DFT results

In3NAsSb (space group P3m1), point defect Se_As, sublattice concentration 1/4
functional: SevenNet-0 (machine-learned potential)
substitution energy: -0.77 eV

GeSi5 (space group P-3m1), point defect As_Ge, sublattice concentration 1/8
functional: DFT (LDA)
remark: doubtful: it includes the strain energy of another functional's geometry
substitution energy: 0.41 eV

zinc-blende MgSe (space group F-43m), Fe substituting for Mg, 1 in 27
functional: DFT-PBEsol
substitution energy: 2.98 eV

Cs2SnI6 double perovskite, point defect Ta_Sn, sublattice concentration 1/4
functional: PET-OMat-S (machine-learned potential)
substitution energy: -0.92 eV

orthorhombic MgSiN2, point defect Au_Mg, sublattice concentration 1/8
functional: vdW-DF-C09
remark: doubtful: it includes the strain energy of another functional's geometry
substitution energy: 5.25 eV

ordered Ga0.75Al0.25P (space group Amm2), point defect N_P (next to 4 Ga), sublattice concentration 1/16
functional: DFT-PBE
substitution energy: 1.06 eV

ordered Ga0.5Al0.5As (space group Cm), point defect Zn_Ga (site 2 of 2), sublattice concentration 1/9
functional: PET-MAD-S 1.6 (machine-learned potential)
substitution energy: 0.47 eV

TaWS2Se2 (space group P3m1), point defect Sb_Se (next to 3 W), sublattice concentration 1/8
functional: PET-OMat-S (machine-learned potential)
remark: doubtful: it includes the strain energy of another functional's geometry
substitution energy: 1.58 eV

Ga4Te3Se (space group P3m1), P substituting for Te (site 2 of 3), 1 in 12
functional: DFT (LDA)
remark: doubtful: it includes the strain energy of another functional's geometry
substitution energy: 0.64 eV

ordered AlP0.75Sb0.25 (space group P1), point defect Si_P (site 2 of 3), sublattice concentration 1/12
functional: DFT (LDA)
remark: doubtful: it includes the strain energy of another functional's geometry
substitution energy: 2.16 eV

rhombohedral graphite (C) (space group R-3m), point defect B_C, sublattice concentration 1/32
functional: rev-vdW-DF2
substitution energy: 1.03 eV

ordered Ga0.5Al0.5Bi (space group P-4m2), point defect Sn_Ga, sublattice concentration 1/8
functional: DFT-PBEsol
remark: doubtful
substitution energy: 0.23 eV

2H-WS2, point defect Ta_W, sublattice concentration 1/8
functional: revPBE
remark: doubtful: it includes the strain energy of another functional's geometry
substitution energy: -0.60 eV

rhombohedral Sb, point defect Si_Sb, sublattice concentration 1/32
functional: DFT-PBEsol
substitution energy: 0.64 eV

Si6CGe5 (space group Cm), point defect Ga_Si (site 3 of 6), sublattice concentration 1/18
functional: DFT (LDA)
substitution energy: 0.13 eV

NiAl (space group R-3m), point defect Co_Ni, sublattice concentration 1/16
functional: SevenNet-l3i5 (machine-learned potential)
substitution energy: 0.30 eV

VO2(R), point defect Bi_V, sublattice concentration 1/8
functional: DFT-r2SCAN
remark: doubtful: two programs disagree under PBEsol
substitution energy: 5.42 eV

PtAsCu6 (space group Fm-3m), point defect Hg_Pt, sublattice concentration 1/4
functional: DFT-PBE
remark: doubtful
substitution energy: 1.44 eV

YInN2 (space group P4/mmm), point defect Zr_In, sublattice concentration 1/8
functional: DFT-PBE
substitution energy: -4.36 eV

GeSi3 (space group Pmm2), In substituting for Si (site 2 of 3), under +1% of biaxial strain in the (100) plane ({110} on the underlying cubic axes), 1 in 24
functional: DFT (LDA)
remark: doubtful: it includes the strain energy of another functional's geometry
substitution energy: 0.98 eV

hexagonal GeSb4Te7 (space group P-3m1), point defect P_Te (site 3 of 4), sublattice concentration 1/21
functional: rev-vdW-DF2
substitution energy: 0.93 eV

LiPF6 (space group R-3), point defect Sn_P, at a (0001) biaxial strain of +3% (ordered structure's axes), site fraction 1/4
functional: PET-OMat-S (machine-learned potential)
substitution energy: 3.55 eV

geversite (PtSb2), point defect Ga_Sb, sublattice concentration 1/32
functional: DFT-PBE
substitution energy: 0.53 eV

GeSe2 (space group I-42d), point defect P_Se, sublattice concentration 1/16
functional: MACE-MPA-0 (machine-learned potential)
substitution energy: 1.35 eV